Calculated properties

- (10-11) hexagonal Sc$_{2}$Co$_{3}$Al surface [No. 194]: r²SCAN work function 3.2 eV
- Ta3Ga2Si4 [Fddd], (331) surface: r²SCAN work function 4.4 eV
- (130) orthorhombic Y$_{3}$IrO surface [No. 63]: r²SCAN work function 3.3 eV
- Zr6Pd2Ag [I4/mmm], (001) surface: r²SCAN work function 4.1 eV
- (110) tetragonal SrThSbS surface [No. 129]: r2SCAN+rVV10 work function 2.9 eV
- (0001) trigonal Mg$_{6}$Zr$_{2}$C surface [No. 164]: r²SCAN work function 3.9 eV
- (11-20) rhombohedral Ti$_{3}$Mo$_{2}$Ru$_{2}$ surface [No. 166]: r²SCAN work function 4.4 eV
- AcPt2As2 [Pnma], (100) surface: r²SCAN work function 3.0 eV
- (112) tetragonal Pt$_{2}$CuAl surface [No. 139]: r2SCAN+rVV10 work function 5.1 eV
- PdRhO4 [P2/m], (10-1) surface: r²SCAN work function 7.1 eV
- (001) tetragonal LaMgGe surface [No. 129]: r²SCAN work function 2.7 eV
- (0001) hexagonal SrNi$_{7}$Al$_{8}$ surface [No. 194], spin-restricted: r²SCAN work function 2.3 eV
- (20-1) triclinic CoNi$_{7}$Si$_{8}$ surface [No. 2], spin-restricted: r²SCAN work function 5.0 eV
- YAu3 [I4/mmm], (112) surface: r²SCAN work function 4.1 eV
- Y3Pd2 [R-3], (11-20) surface: r²SCAN work function 2.9 eV
- ScCo2Al [Fm-3m], (331) surface: r²SCAN work function 3.9 eV